First-principles data

| compound | symmetry | case | functional | remark | result |
|---|---|---|---|---|---|
| KNaCu₂Se₂ | P3̄m1 | -3% biaxial strain parallel to (0001) | DFT (LDA) | - | elastic strain energy 21.97 meV per atom; ⟨σ∥⟩ (tension positive) -6.026 GPa |
| ScAlN₂ | R3m | +3% biaxial strain parallel to (0001) | DFT-PBEsol | - | elastic strain energy 21.07 meV per atom; ⟨σ∥⟩ (tension positive) 8.828 GPa |
| Sn₂Pb₂S₂TeSe | Pm | uniaxial [100] strain of +1.2% | DFT (LDA) | - | elastic strain energy 0.311 meV per atom; tension-positive uniaxial stress 0.342 GPa |
| L10 AuCu | - | uniaxially strained by -2.4% along [001], zero transverse strain | EAM (force field) | - | elastic strain energy 3.032 meV per atom; tension-positive uniaxial stress -2.778 GPa |
| CsCl-type KH | Pm-3m | +2.4% biaxial strain in the (001) plane, other dimensions held | DFT-PBEsol | - | elastic strain energy 3.168 meV per atom; ⟨σ∥⟩ (tension positive) 1.206 GPa |
| CaClI | C2/m | uniaxial [001] strain of -3% | SevenNet-l3i5+D3(BJ) (machine-learned potential) | - | elastic strain energy 2.686 meV per atom; tension-positive uniaxial stress -0.855 GPa |
| Ca2Co2BSi | Immm | -3% biaxial strain in the (100) plane, other dimensions held | PET-OMAD-S (machine-learned potential) | - | elastic strain energy 20.95 meV per atom; ⟨σ∥⟩ (tension positive) -6.897 GPa |
| TiAg₃ | P6₃/mmc | +2% biaxial strain parallel to (0001) | HSE03 | doubtful | elastic strain energy 7.365 meV per atom; ⟨σ∥⟩ (tension positive) 3.219 GPa |
| CoAu2CuSn2 | Immm | -0.75% uniaxial strain along [100] | DFT-HSE06 | not the ground state; doubtful | elastic strain energy 0.278 meV per atom; tension-positive uniaxial stress -0.655 GPa |
| In₄N₃As | P3m1 | uniaxial [0001] strain of -1.2% | HISS | - | elastic strain energy 1.526 meV per atom; tension-positive uniaxial stress -2.264 GPa |
| NaCuC₂ | P4/mmm | uniaxial [100] strain of +0.5% | DFT-r2SCAN | - | elastic strain energy 0.054 meV per atom; tension-positive uniaxial stress 0.204 GPa |
| InGa₅Te₃Se₃ | Cm | uniaxial [010] strain of +2% | rVV10 | - | elastic strain energy 1.909 meV per atom; tension-positive uniaxial stress 1.024 GPa |
| Si5C | P3m1 | -0.8% biaxial strain in the (0001) plane | MACE-MPA-0 (machine-learned potential) | - | elastic strain energy 0.903 meV per atom; ⟨σ∥⟩ (tension positive) -1.053 GPa |
| CsKAg₂O₄ | C2 | -3% biaxial strain parallel to (001) | r2SCAN+D3(BJ) | - | elastic strain energy 6.655 meV per atom; ⟨σ∥⟩ (tension positive) -1.743 GPa |
| lonsdaleite Si | - | applied [11̄00]–[0001] shear of +3% | DFT (LDA) | - | elastic strain energy 2.660 meV per atom; σ_shear 1.434 GPa |
| PtNi₃O₆ | R3 | +3% biaxial strain in (0001), no Poisson relaxation | MACE-MPA-0 (machine-learned potential) | - | elastic strain energy 17.96 meV per atom; ⟨σ∥⟩ (tension positive) 8.837 GPa |